Calculated properties

r²SCAN+rVV10 run on amorphous CaMgSi2O6, reaction Ca-O + H2 → Ca-H + H-O of one molecule with one Ca-O bond, at one 2.36 Å bond picked as typical, with the attacked Ca bonded to 6 O, and the leaving O to 1 Si, 1 Mg and 1 Ca at angles of 104° and 129° to the bond, at the transition state (remark: a learned potential made the glass; the attacked bond doesn't fully break) finished: atoms-in-molecules (AIM) charge on the Ca undergoing attack = 1.60 e, Bader charge of the leaving oxygen = -1.53 e, QTAIM charge of the molecule's attacking H atom = -0.71 e, Bader charge of the transferred hydrogen = 0.66 e